{"formula": "BaCeN2", "sg": "P6_3/mmc, No. 194", "case": "neutral N vacancy, 32-atom cell, from the pure elements", "xc": "MACE-MPA-0+D3(BJ) (machine-learned potential)", "formation energy [eV]": 2.16}
{"formula": "ZrTeHI", "sg": "R3m, No. 160", "case": "sheet, 1 layer", "xc": "HISS", "remark": "doubtful", "electron affinity [eV]": 2.47}